Calculated properties

| compound | space group | system | functional | remark | result |
|---|---|---|---|---|---|
| wurtzite AlN | P63mc | Be on Al's site, charge 0, spin 1/2, about C3v symmetry, nucleus: N with 3 Al at 1.88 to 1.89 Å, with the most spin | PBEsol on HSE06 geometries | - | isotropic ¹⁴N hyperfine coupling a 15.6 MHz; axial ¹⁴N hyperfine coupling b (A∥ = a + 2b) 27.8 MHz; quadrupole coupling eQVzz/h of ¹⁴N 4.48 MHz; net spin on the atom (in its Voronoi cell) 0.604 electrons |
| hexagonal gallium mononitride | - | nearest-neighbor F(N)–B(Ga) pair, charge +1, spin 1/2, about C1 symmetry, nucleus: N with 4 Ga at 1.93 to 1.96 Å, 1.96 Å from the atom with the most spin | PBEsol on HSE06 geometries | this charge is never the stable one | isotropic ¹⁴N hyperfine coupling a 35.9 MHz; axial ¹⁴N hyperfine coupling b (A∥ = a + 2b) 2.67 MHz; quadrupole coupling eQVzz/h of ¹⁴N 0.45 MHz; net spin on the atom (in its Voronoi cell) 0.067 electrons |
| h-BN | P63/mmc | vacancy of B, at the measured lattice, charge 0, spin 1/2, about C2v symmetry, nucleus: N with 3 B at 1.44 to 1.45 Å, 2.38 Å from the atom with the most spin, mean of 4 alike | PBEsol on HSE06 geometries | may be spin-contaminated | isotropic ¹⁴N hyperfine coupling a 10.3 MHz; axial ¹⁴N hyperfine coupling b (A∥ = a + 2b) 2.76 MHz; net spin on the atom (in its Voronoi cell) 0.043 electrons |